molybdenum diboride [P6$_{3}$/mmc] by r²SCAN => C11 601 GPa, C12 129 GPa, C13 166 GPa, C33 697 GPa, C44 232 GPa
Sr$_{2}$PtAuAl$_{4}$ [Amm2] by r²SCAN => ε′(633 nm) -3.8, imaginary permittivity ε″ at 633 nm 12
Ca$_{3}$Pd [Cmcm] by r²SCAN => C11 50.4 GPa, C12 22.7 GPa, C13 21.2 GPa, C22 34.7 GPa, C23 14.0 GPa, C33 42.0 GPa
MnAu$_{3}$In [P2$_{1}$/m] by r²SCAN => maximum integrated spin magnetization within an atomic sphere 4.24 μ_B
Cs2LiVCl6 [P-3m1] by r²SCAN+U+rVV10 => 5p-projected electron count per Cs site in the occupied bands 6.0, occupied Cs 5p band centre relative to the VBM -6.63 eV, 3d-projected electron count per V site in the occupied bands 3.4, occupied V 3d band centre relative to the VBM -1.78 eV, 3p-projected electron count per Cl site in the occupied bands 5.6, occupied Cl 3p band centre relative to the VBM -2.14 eV
MoFe$_{4}$Ir [F$\bar{4}$3m] by r²SCAN => interband ε$_{2}$ at 3 eV 22, interband ε$_{2}$ at 5 eV 11
RbBe2RhF8 [R-3m] by r²SCAN => energy spacing of the two uppermost valence bands 0.01 eV
Ti$_{4}$AuGaN$_{2}$ [P$\bar{6}$m2] by r²SCAN => principal component of the electric field gradient at the gallium site -15.1 ×10²¹ V/m², gallium electric field gradient (EFG) asymmetry parameter 0.00, modulus of the gallium nuclear quadrupole coupling e²Qq/h 62.3 MHz, highest-frequency Ga NQR line 31.2 MHz, principal component of the electric field gradient at the nitrogen site -0.07 ×10²¹ V/m², nitrogen electric field gradient (EFG) asymmetry parameter 0.00